α-cristobalite SiO2(101) with a single-silanol density of 4.9 nm⁻², band of the C-C stretch of CH bonded to two C and Ru (mixed with the bend of CH bonded to two C and Ru; scissor of CH2 bonded to C and Ru; one mode per cell) at the reacting site after the step O-H* + Ru(EtCp)(dmpd) → O-Ru(dmpd)* + EtCpH (dmpd = 2,4-dimethylpentadienyl), A_cell = 1.6 nm²
functional: r2SCAN+rVV10
remark: not checked against measurements; the product may have lower forms
infrared intensity (per cell, field normal to the surface): 0.1 km/mol